Within r2SCAN on HSE06 geometries, a magnesium dopant on an aluminum site complexed with a calcium dopant on an aluminum site (Mg(Al)–Ca(Al)) in w-AlN (charge 0, spin 1, about Cs symmetry, nucleus: N with 2 Al at 1.87 Å, 1 Mg at 2.06 Å and 1 Ca at 2.25 Å, 3.77 Å from the atom with the most spin) (remark: the ground state is unsure; in a test radical the isotropic part was over 25% off the all-electron value) is found to have a ¹⁴N isotropic hyperfine coupling constant of 19.6 MHz and a dipolar hyperfine coupling T of ¹⁴N (A∥ = A_iso + 2T) of 16.6 MHz.